DFT results

[PBE] MgZn2O3 [Cm]: shortest distance from Zn to its first shell of neighbours = 1.998 Å, longest distance from Zn to its first shell of neighbours = 2.022 Å
[PBEsol] MgCdZn2O4 [Cm]: shortest distance from Zn to its first shell of neighbours = 1.952 Å, longest distance from Zn to its first shell of neighbours = 2.023 Å
[PBE] Zn2GeSiN4 [Pc]: shortest distance from Zn to its first shell of neighbours = 2.034 Å, longest distance from Zn to its first shell of neighbours = 2.110 Å
[PBEsol] CdZnW2O8 [P2]: shortest distance from Zn to its first shell of neighbours = 2.051 Å, longest distance from Zn to its first shell of neighbours = 2.298 Å
[r2SCAN] HgZn7Te8 [Pm]: shortest distance from Zn to its first shell of neighbours = 2.619 Å, longest distance from Zn to its first shell of neighbours = 2.670 Å
[rev-vdW-DF2] ZnGeO2 [C2/m]: shortest distance from Zn to its first shell of neighbours = 2.108 Å, longest distance from Zn to its first shell of neighbours = 2.243 Å
[r2SCAN] MgCdZn2Te4 [Cm]: shortest distance from Zn to its first shell of neighbours = 2.648 Å, longest distance from Zn to its first shell of neighbours = 2.675 Å
[PBEsol] MgZn6O7 [C2/m]: shortest distance from Zn to its first shell of neighbours = 2.126 Å, longest distance from Zn to its first shell of neighbours = 2.148 Å